{"formula": "monoclinic CH₄LiO₃P", "sg": "P2₁/c, #14", "xc": "r2SCAN+rVV10", "avg. Bader vol. (Li) [Å3]": 3.0, "avg. Bader vol. (H) [Å3]": 5.7, "avg. Bader vol. (C) [Å3]": 13.2, "avg. Bader vol. (P) [Å3]": 3.5, "avg. Bader vol. (O) [Å3]": 17.9}
{"formula": "monoclinic C₂Fr₂KO₆", "sg": "C2/m, #12", "xc": "DFT-r2SCAN", "avg. Bader vol. (Fr) [Å3]": 38.6, "avg. Bader vol. (K) [Å3]": 19.4, "avg. Bader vol. (C) [Å3]": 3.1, "avg. Bader vol. (O) [Å3]": 17.4}
{"formula": "CaZnO2", "sg": "P3121", "xc": "DFT-r2SCAN", "avg. Bader vol. (Ca) [Å3]": 12.6, "avg. Bader vol. (Zn) [Å3]": 11.1, "avg. Bader vol. (O) [Å3]": 15.6}
{"formula": "orthorhombic LaPdSn", "sg": "Pnma, #62", "xc": "DFT-r2SCAN", "avg. Bader vol. (La) [Å3]": 23.0, "avg. Bader vol. (Pd) [Å3]": 24.4, "avg. Bader vol. (Sn) [Å3]": 26.3}
{"formula": "monoclinic Fe₈O₁₂Si", "sg": "P2₁/m, #11", "xc": "r2SCAN+U", "avg. Bader vol. (Fe) [Å3]": 8.7, "avg. Bader vol. (Si) [Å3]": 2.9, "avg. Bader vol. (O) [Å3]": 12.5}
{"formula": "rhombohedral MgSc₃Se₈Y₃", "sg": "R3̄m, #166", "xc": "DFT-r2SCAN", "avg. Bader vol. (Y) [Å3]": 15.5, "avg. Bader vol. (Mg) [Å3]": 6.0, "avg. Bader vol. (Sc) [Å3]": 11.5, "avg. Bader vol. (Se) [Å3]": 32.7}
{"formula": "hexagonal Se₂SnV", "sg": "P6̄m2, #187", "xc": "DFT-r2SCAN", "avg. Bader vol. (Sn) [Å3]": 29.3, "avg. Bader vol. (V) [Å3]": 10.2, "avg. Bader vol. (Se) [Å3]": 25.4}
{"formula": "monoclinic FeScZr", "sg": "C2/m, #12", "xc": "DFT-r2SCAN", "avg. Bader vol. (Sc) [Å3]": 14.2, "avg. Bader vol. (Zr) [Å3]": 21.9, "avg. Bader vol. (Fe) [Å3]": 23.2}